HSE06-D3(BJ)//r2SCAN+rVV10 with a ωB97M-V cluster correction run on H-Si(110) surface with each top Si atom singly terminated, etch step (*Si)(*SiH)SiF2 + HF(g) + NH3(g) → (*SiH)SiF3 + *SiH + NH3(g) (HF breaking the Si-Si back bond, with NH3 as the proton's relay; once the site has reacted with 1 HF), periodic slab with a lateral area of 1.25 nm² (remark: r2SCAN+rVV10 missed its lab check on barriers) finished: activation barrier (from an intermediate) = 0.12 eV, ETS (relative to separated reactants) = -0.83 eV, reverse activation barrier with respect to the adsorbed final state = 1.43 eV, overall energy barrier (largest increase from any state to a subsequent one, including desorption) = 0.24 eV